crystal; symmetry; system; functional; WF [eV]
ordered Hf0.25Zr0.75(10-13) slab; No. 194; -; r2SCAN meta-GGA; 3.73
Sb1 Sc1 Zr2(110) slab; No. 82; -; r2SCAN meta-GGA; 3.25
C4 Hf5 O1(001) slab; No. 87; -; r2SCAN meta-GGA; 2.99
Ca1 Pd2 Sc1(102) slab; No. 123; -; r2SCAN meta-GGA; 3.30
Al3 La1(211) slab; No. 221; -; r2SCAN meta-GGA; 3.51
Ba2MgCu2; Immm; (001) surface; r2SCAN meta-GGA; 2.12
A15 Nb3Sn; Pm-3n; (210) surface; r2SCAN+rVV10; 4.20
C15 ZrW2(311) slab; -; -; DFT (PBEsol); 4.06
C1 V2(121) slab; No. 60; -; r2SCAN meta-GGA; 4.61
C2 Re1 Y2(011) slab; No. 62; -; r2SCAN+rVV10; 2.44
Ge1 Si2 V5(111) slab; No. 69; -; r2SCAN meta-GGA; 4.24
Sc2In; P63/mmc; (21-30) surface; r2SCAN meta-GGA; 3.75